Computed values

BEEF-vdW run on (001) Ti₅C₄O surface (space group Immm), 15.2 Å film (remark: doubtful: it includes the strain energy of another functional's geometry) finished: E_surf = 3.38 J m⁻²
r²SCAN+D3(BJ) run on (10-10) ScAl₅N₆ surface (space group P31m), 9.6 Å film finished: E_surf = 2.65 J m⁻²
r²SCAN+SOC run on (110) Y₂ZrAs₃ surface (space group I4/mmm), 11.2 Å film (remark: doubtful: it includes the strain energy of another functional's geometry) finished: E_surf = 0.67 J m⁻²
r²SCAN+rVV10 run on TaRh2 (space group Cmmm), (010) surface, 17.9 Å film (remark: doubtful: it includes the strain energy of another functional's geometry) finished: E_surf = 3.16 J m⁻²
r²SCAN run on Ag8Cu (space group C2/m), (100) surface, 8.7 Å film finished: E_surf = 1.07 J m⁻²
LDA run on Sc6Sn2Si (space group P-62m), (10-10) surface, 13.3 Å film (remark: doubtful: it includes the strain energy of another functional's geometry) finished: E_surf = 1.47 J m⁻²
r²SCAN+rVV10 run on (110) Fe₂CoPt₃ surface (space group P2/m), 9.2 Å film (remark: doubtful: it includes the strain energy of another functional's geometry) finished: E_surf = 2.51 J m⁻²
HSE06 run on (001) VPd₂NiGe₂ surface (space group P-4m2), 13.3 Å film (remark: doubtful: it includes the strain energy of another functional's geometry) finished: E_surf = 0.77 J m⁻²